First-principles data

* Fr₂NpO₃ (Cmc2₁): r²SCAN+U energy above the convex hull 0.0 meV per atom, calculated density 8.04 g/cc
* FePd6Cu2 (C2/m): DFT (r2SCAN) ⟨V_Bader⟩(Fe) 10.6 Å3, ⟨V_Bader⟩(Pd) 15.5 Å3, ⟨V_Bader⟩(Cu) 11.3 Å3
* CsSn (I4₁/acd), 119Sn Mössbauer spectrum: DFT (r2SCAN) isomer shift at Sn nuclei (CaSnO₃ or SnO₂ standard) 2.28 mm/s, electric quadrupole splitting at the tin nucleus 0.34 mm/s, electric field gradient Vzz at Sn -3.92 ×10²¹ V/m², Sn quadrupolar asymmetry parameter ηQ 0.56
* magnesium indium telluride (I4̄2m): r²SCAN+SOC spin splitting of the valence band 0.00 meV, k-linear spin-splitting coefficient of the valence band 0.18 eV Å, spin splitting of the conduction band 0.00 meV, conduction-band spin-splitting coefficient α 0.25 eV Å
* Rb₃Ce₂NpS₆ (C2/m): r²SCAN+rVV10 electron DOS effective mass 0.96 m₀, Nc at 300 K 2.4e+19 cm⁻³, gap to the next-higher conduction band in the same spin channel 0.15 eV, energy distance to the bottom of the conduction band of opposite spin 0.26 eV, density-of-states mass md* for holes 16 m₀, effective density of states in the valence band at 300 K 1.6e+21 cm⁻³
* Sr₂WO₅ (C2/c): DFT (r2SCAN) bulk modulus (K) 92.4 GPa
* CaIrPtGa₂ (P4/nmm): DFT (r2SCAN) interband contribution to ε2 at 3 eV 8.3, interband contribution to ε2 at 5 eV 5.7
* AgCu(SO₄)₂ (R3̄): r²SCAN shifted to the HSE06 gap zero-frequency electronic refractive index 2.51, optical permittivity ε_opt 6.31, refractive index n (λ = 589 nm) 1.93, birefringence in the long-wavelength limit 0.262, optical anisotropy Δn (589 nm) 0.417, direct absorption edge (α = 1 μm⁻¹) 1.40 eV